First-principles data

Task: estimate the LAK on r2SCAN geometries result for an In atom (neighbours O at 2.11, 2.12 and 2.19 Å; H at 1.98 Å; nearest metal Zn at 2.99 Å; 1.94 Å from the defect) with the most spin in its sphere at an O vacancy holding one H (charge 0; as H on metal; the missing O was bonded to 2 In and 1 Zn; nearest metals In at 1.9 Å, In at 2.2 Å, Zn at 2.4 Å, Ga at 3.4 Å and Ga at 3.6 Å) in amorphous form of InGaZnO₄ (remark: not checked against measurements; a learned potential made the glass; it may ionize in a larger cell; the isotropic part lacks core polarization; this form is never the stable one in HSE06).
Answer: isotropic ¹¹⁵In hyperfine coupling 5196 MHz, principal ¹¹⁵In hyperfine value (smallest in size) 5122 MHz, principal ¹¹⁵In hyperfine value (middle in size) 5130 MHz and principal ¹¹⁵In hyperfine value (largest in size) 5336 MHz